Simulation summary

[r2SCAN+D3(BJ)] Zn2MgO3 in P-3m1, trigonal: volume = 9.5 Å³ per atom
[r²SCAN] Rb4SSe in P4/mmm, tetragonal, (1 0 1) facet, 18.0 Å thick film: theoretical band gap = 2.22 eV
[SevenNet-l3i5 (machine-learned potential)] Zr3Se4Te2, neutral vacant Se site (site 1 of 2) in a sheet, pure-element reservoirs, 27-atom supercell: defect formation energy = 2.39 eV
[r2SCAN+rVV10] Tl2PdBr4 in P4/mmm, neutral Br-on-Tl antisite, 28-atom cell, from the pure elements: defect formation energy = 2.97 eV
[GGA-PBEsol] InAl2Ga3Sb3As3 in P1, triclinic: volume = 26.6 Å³ per atom
[r²SCAN] W3Ta5 in P4/mmm, tetragonal, (1 1 0) facet, 11.4 Å thick film: density of states within about 0.2 eV of the Fermi level = 0.829 states/eV per atom
[r2SCAN-L] SnSrGeO5 in C2/c, monoclinic, Si substituting for Sn, 1-in-4 replacement (remark: doubtful: it includes the strain energy of another functional's geometry): substitution energy = -1.84 eV
[PET-OMAD-S (machine-learned potential)] RhZr2Mg in P4mm, tetragonal, (1 1 0) facet, 9.1 Å thick film: surface energy = 1.50 J/m²
[LDA] VAl12 in Im-3, Ge substituting for Al, 1 in 24: density of states within about 0.4 eV of the Fermi level = 0.484 states/eV per atom
[r²SCAN] Si4CGe3 in P3m1, trigonal, (11-20) facet, 9.2 Å thick film: mean distance to the nearest neighbour = 2.186 Å, distance between the film's outermost nuclei = 8.562 Å, shortest distance between two atoms = 1.781 Å
[r²SCAN] Pb2SSe in P4/nmm, tetragonal, (1 0 1) facet, 12.3 Å thick film: electron affinity = 3.72 eV
[rigid-ion Morse (force field)] SnTi2O6 in P-31m, trigonal (remark: without LO-TO splitting): top optical phonon = 821 cm⁻¹
[r²SCAN] IrMg2Si2 in P4/mbm, tetragonal, (1 0 0) facet, 15.5 Å thick film: surface energy = 1.74 J/m²
[GGA-PBEsol] CrTi2Zr2N5 in I4/mmm, tetragonal, (1 1 0) facet, 8.7 Å thick film: work function = 2.72 eV
[LDA] AlIn2As3 in C2, monoclinic (remark: doubtful: it includes the strain energy of another functional's geometry): energy of formation = -0.29 eV per atom
[LDA] HfGe3Si2N8 in R3m, neutral N vacancy (next to 2 Ge, 1 Hf and 1 Si), 28-atom cell, from the pure elements (remark: doubtful: it includes the strain energy of another functional's geometry): defect formation energy = 3.14 eV
[HSE06] BiZrHfSb, slab model of the (11-20) surface, ≈10 Å thick, Bi → Pb substitution at the outermost Bi sites: work function = 3.93 eV
[r²SCAN] Zr2HfN in R-3m, rhombohedral, O substituting for N, 1-in-7 replacement: lattice constant a = 3.236 Å, lattice constant c = 23.61 Å, mean distance from the doped site to its 6 nearest neighbours = 2.317 Å, change in volume per atom = -0.107 %
[HSE06] FePtO2 in R-3m, rhombohedral, (11-20) facet, 4.2 Å thick film (remark: doubtful: the run may have ended in a false, metastable or unconverged electronic or spin state): theoretical band gap = 0.00 eV
[GGA-PBEsol] Zn2Ni9Sb in P4/mmm, tetragonal, Pb substituting for Sb, 1-in-4 replacement: density of states within about 0.4 eV of the Fermi level = 1.088 states/eV per atom, spin polarisation near the Fermi level = -29.94 %, net spin moment of the cell = 9.931 μB, largest spin moment on one atom = 0.430 μB
[SOGGA11] D88 Zr5Si3, Ca substituting for Zr (15-fold site), 1-in-20 replacement (remark: doubtful: it includes the strain energy of another functional's geometry): substitution energy = 1.29 eV
[HSE06] Cu3Ti in Pmmn, orthorhombic, (1 0 0) facet, 4.3 Å thick film (remark: doubtful: it includes the strain energy of another functional's geometry): surface energy = 1.56 J/m²
[LDA] Hf5Te4 in I4/m, tetragonal: density of states within about 0.4 eV of the Fermi level = 0.589 states/eV per atom
[MACE-MPA-0 (machine-learned potential)] CaCuAs in P-62m, (10-10) surface, 17.5 Å film: surface energy = 0.83 J/m²